{"compound": "gaseous Mo(SiH3O)(OH)I2", "method": "ωB97M-V//ωB97X-D3(BJ)", "remark": "the singlet is spin-contaminated, so the true gap may be twice this", "E(singlet) − E(triplet) [kJ mol⁻¹]": 32.4}
{"compound": "gaseous Rh(acac)", "system": "acac: acetylacetonate", "method": "PBE0-D3(BJ)//ωB97X-D3(BJ)", "remark": "the singlet is spin-contaminated, so the true gap may be twice this; a ground state's spin is unsure", "E(singlet) − E(triplet) [kJ mol⁻¹]": 1.7}
{"compound": "gaseous NiH(tmeda)Cl", "system": "tmeda: tetramethylethylenediamine", "method": "ωB97M-V//ωB97X-D3(BJ)", "remark": "a ground state's spin is unsure", "E(singlet) − E(triplet) [kJ mol⁻¹]": 5.5}
{"compound": "gaseous Rh(SiH3)Cl2", "method": "PW6B95-D3(BJ)//ωB97X-D3(BJ)", "E(singlet) − E(triplet) [kJ mol⁻¹]": 16.1}
{"compound": "gaseous MoHCl3", "method": "ωB97M-V//ωB97X-D3(BJ)", "remark": "the singlet is spin-contaminated, so the true gap may be twice this", "E(singlet) − E(triplet) [kJ mol⁻¹]": 38.6}
{"compound": "gaseous MoH(N(CH3)2)3", "method": "PW6B95-D3(BJ)//ωB97X-D3(BJ)", "E(singlet) − E(triplet) [kJ mol⁻¹]": 2.6}